With ωB97M-V//r2SCAN+rVV10, we obtain for the ligand transfer O* + CH3COCl → O-CO(CH3)* + Cl*, which hands Cl to a top Si atom (originally bonded to 4 O) on amorphous SiO₂ (1.4 free OH per nm²) (surface unit cell of 1.45 nm²) (remark: not checked against measurements; a higher saddle may lie on the way; a lower path may exist; one patch of a glass that a learned potential made; the barrier may be largely the molecule's release from another site; the site is in a strained three-membered ring; the surface is metastable, as it has a lower form) an activation barrier (from the adsorbed state) of 1.89 eV, a transition-state energy (relative to the separated reactants) of 0.92 eV and a reverse barrier of 2.52 eV.
With r2SCAN+rVV10 on r2SCAN geometries, we obtain for an extra Ti atom in organosilicate glass (SiCOH) with one methyl group to each Si (mean over cells' lowest sites) (remark: not checked against measurements; the glass is a bond-switching model) a transition level above valence band (+2/+1) of 2.28 eV and a transition level above valence band (+1/0) of 3.14 eV.
With HSE06, we obtain for the La_Hf defect in hafnium dioxide (Pca2₁, No. 29) (charge +1, spin 1, about C1 symmetry, nucleus: O with 1 O at 2.08 Å, 2 Hf at 2.10 to 2.11 Å and 1 La at 2.31 Å, 5.23 Å from the atom with the most spin) (remark: a lower, rearranged state exists; the defect's images may have set the spin's place; the electron may be partly the host's own) a net p spin on the atom (in its PAW sphere) of 0.465 electrons.
Calculations on the reaction SiCH3* → CH3* + Si* on Si-terminated NbSi2(10-12) precovered with 9.8 C per nm² (1.53 nm² cell) with harmonic transition-state theory on rev-vdW-DF2 (remark: this method missed its lab check on clean surfaces' barriers; the surface itself rearranges; the layer rearranges into a lower form than its reference; the layer has a lower arrangement that the search missed; counts from the reactant's rearranged layer; the top may be too high, as its layer is in a higher form than the reactant's; the search may have missed a lower arrangement of the layer; may include a further rebuilding of the surface; the layer is metastable) yield a log10 of the forward rate constant in s⁻¹ (200 °C) of -6.2, a log10 of the forward rate constant in s⁻¹ (300 °C) of -2.9 and a log10 of the forward rate constant in s⁻¹ (400 °C) of -0.6.
With HISS, we obtain for unsaturated Si bond on an Si atom bonded to one Ge, one O and one Si near the interface of HfO₂/SiO₂ on Si₀.₇₅Ge₀.₂₅(001) with the in-plane lattice constant of Si (0.6 Å into the Si0.75Ge0.25 from interface 1, the upper (001) face of Si0.75Ge0.25 against SiO2, total charge -1, reaction: Si-H + H in a bond of the channel → bare Si + H2) (remark: one path at one site in one model; the bonds that change differ from those named; only one step of a longer route, starting from an intermediate; the same calculation in HSE06 missed its lab check) an energy of the initial state relative to the neutral dangling bond alone, H2 in the gas and an electron at the conduction edge of Si0.75Ge0.25 of -0.54 eV and an energy of the transition state relative to the neutral dangling bond alone, H2 in the gas and an electron at the conduction edge of Si0.75Ge0.25 of 0.93 eV.
Calculations on the reaction HCHO* → CH2* + O* on Rh(111) precovered with 2.5 Me-amd per nm² (1.57 nm² cell, Me-amd: N,N'-dimethylacetamidinate) with RPBE//rev-vdW-DF2 (remark: any barrier to entering the layer is left out) yield an energy of the transition state relative to the gas-phase reactant of 0.97 eV.
With transition-state theory on r2SCAN+rVV10, we obtain for one O₂ molecule on suspended single-layer hexagonal BN containing a triangular four-atom vacancy, one N and its three neighbours removed, with 6 edge atoms each passivated by a single H (remark: not checked against measurements; rough, by a factor of ten or more; no tunnelling) a log10 of the rate of crossing the barrier through the sheet in s⁻¹ (per opening, from the gas at 1 bar, 25 °C) of -9.9, a log10 of the prefactor for crossing the barrier through the sheet in s⁻¹ (per opening, from the gas at 1 bar, 25 °C) of 4.1, a log10 of the rate of crossing the barrier through the sheet in s⁻¹ (per opening, from the gas at 1 bar, 400 °C) of -1.6 and a log10 of the prefactor for crossing the barrier through the sheet in s⁻¹ (per opening, from the gas at 1 bar, 400 °C) of 4.7.
Calculations on an O atom (bonded to 1 In and 3 Zn at 1.89 to 2.11 Å) in a-InGaZnO (In:Ga:Zn = 2:1:3) (sample 4, generated by quenching, no defect introduced) with r2SCAN with semicore states (remark: such values missed their lab check; a learned potential made the glass) yield a quadrupole coupling C_Q of ¹⁷O of 2.30 MHz.